Simulation summary

* tetragonal (P42/nmc) ZrO2 with Sc on 12.5% of the cation sites and compensating vacancies on 3.12% of the O sites, stress-free, one quasi-random Zr28Sc4O62 cell: r2SCAN+rVV10 cell volume per cation 33.17 Å³
* Hf0.5Zr0.5O2:Al,Ce (antipolar Pbca, Al = 12.5% of cations, Ce = 6.25% of cations, compensating V_O = 3.12% of O sites), fully relaxed, single Hf13Zr13Al4Ce2O62 SQS: r2SCAN+rVV10 cell volume per cation 32.94 Å³
* polar Pca2₁ phase of ZrO2 with 6.25 cat.% Si, (001)-oriented film at -2% epitaxial strain, biaxial, one Zr30Si2O64 special quasirandom structure, uniform switching in which polar layers become spacers and vice versa: r2SCAN+rVV10 volume per cation site (TS) 32.89 Å³, calculated band gap (at the transition state) 4.50 eV
* tetragonal (P42/nmc) ZrO2 with Mg on 3.12% of the cation sites and compensating vacancies on 1.56% of the O sites, clamped to the polar phase's (111) plane at 0% biaxial strain, in its own lowest orientation, one quasi-random Zr31MgO63 cell: r2SCAN+rVV10 cell volume per cation 33.54 Å³, σ∥ (mean in-plane stress, tensile positive) 0.6 GPa
* tetragonal (P42/nmc) Hf0.5Zr0.5O2 co-doped with 3.12 at.% Ga and 3.12 at.% Ta (cation basis), fully relaxed, single Hf15Zr15GaTaO64 SQS: r2SCAN+rVV10 cell volume per cation 33.25 Å³
* tetragonal (P42/nmc) ZrO2 with Y on 3.12% of the cation sites and Nb on 3.12% of the cation sites, stress-free, one quasi-random Zr30YNbO64 cell: r2SCAN+rVV10 cell volume per cation 33.68 Å³
* tetragonal (P42/nmc) HfO2 co-doped with 12.5 at.% Ga and 12.5 at.% Ta (cation basis), fully relaxed, single Hf24Ga4Ta4O64 SQS: r2SCAN+rVV10 (remark: the tetragonal cell is distorted, and is tetragonal only on average) cell volume per cation 33.04 Å³
* polar orthorhombic (Pca21) HfO2 with Ce on 3.12% of the cation sites, stress-free, one quasi-random Hf31CeO64 cell, uniform polarization reversal with oxygen crossing the cation planes, through Pbcm: r2SCAN+rVV10 volume per cation site (TS) 32.52 Å³, calculated band gap (at the transition state) 2.47 eV
* Y-doped polar orthorhombic Hf0.5Zr0.5O2 (Pca2₁) with Y on 6.25% of cation sites and charge-compensating vacancies on 1.56% of O sites, (001) epitaxial film, biaxial strain of -1%, alloy modelled by one Hf15Zr15Y2O63 SQS, spatially uniform switching by oxygen transit through the metal planes, via Pbcm: r2SCAN+rVV10 volume per cation site (TS) 32.89 Å³, calculated band gap (at the transition state) 3.85 eV
* Sc-doped polar orthorhombic Hf0.5Zr0.5O2 (Pca2₁) with Sc on 6.25% of cation sites and charge-compensating vacancies on 1.56% of O sites, (001) epitaxial film, biaxial strain of -3%, alloy modelled by one Hf15Zr15Sc2O63 SQS, spatially uniform switching by oxygen transit through the metal planes, via Pbcm: r2SCAN+rVV10 volume per cation site (TS) 32.21 Å³, calculated band gap (at the transition state) 4.15 eV
* polar orthorhombic (Pca21) ZrO2 with Sc on 6.25% of the cation sites and compensating vacancies on 1.56% of the O sites, (111) film at +1% biaxial strain, one quasi-random Zr30Sc2O63 cell, uniform polarization reversal through the tetragonal structure: r2SCAN+rVV10 volume per cation site (TS) 34.14 Å³, calculated band gap (at the transition state) 4.20 eV
* rocksalt-structured GaN with substitutional Gd at a cation fraction of 4.17%, fully relaxed, single Ga46Gd2N48 SQS: r2SCAN+rVV10 cell volume per cation 19.23 Å³